Simulation summary

orthorhombic NiPtSi₂ (Pmn2₁) (+1.6% biaxial strain in the (100) plane) was studied in SevenNet-l3i5 (machine-learned potential), where its strain energy equals 2.888 meV/atom and its mean biaxial stress (tension positive) equals 2.098 GPa.

Within MACE-MPA-0 (machine-learned potential), trigonal CGeSiSn (P3m1) (-3% biaxial strain in the (0001) plane) is found to have a strain energy of 20.18 meV/atom and a mean biaxial stress (tension positive) of -5.880 GPa.

Within PBE, monoclinic CuGaSSe (Cc) (+2.4% biaxial strain in the (100) plane) is found to have a strain energy of 9.652 meV/atom and a mean biaxial stress (tension positive) of 3.024 GPa.

Within SevenNet-l3i5 (machine-learned potential), orthorhombic N₂OTi₂ (Cmc2₁) (+0.75% biaxial strain in the (010) plane) is found to have a strain energy of 0.755 meV/atom and a mean biaxial stress (tension positive) of 0.994 GPa.

monoclinic MoN₅Nb₂Ti₂ (Cm) (+1.2% biaxial strain in the (001) plane) was studied in PET-OMAD-S (machine-learned potential), where its strain energy equals 4.054 meV/atom and its mean biaxial stress (tension positive) equals 5.294 GPa.

ZrSiC2 (Cm) (-1% uniaxial strain along [001]) was studied in PET-MAD-S 1.6 (machine-learned potential), where its strain energy equals 1.419 meV/atom and its stress along the uniaxial loading direction (positive for tension) equals -3.566 GPa.

Within CHGNet 0.3.0+D3(BJ) (machine-learned potential), orthorhombic CaO₆SrTi₂ (Cmcm) (+2% biaxial strain in the (001) plane) is found to have a strain energy of 7.775 meV/atom and a mean biaxial stress (tension positive) of 5.352 GPa.

Within PET-OMat-S (machine-learned potential), monoclinic GeNi₂Pt₂Si₃ (Pm) (+0.8% biaxial strain in the (001) plane) is found to have a strain energy of 1.195 meV/atom and a mean biaxial stress (tension positive) of 1.704 GPa.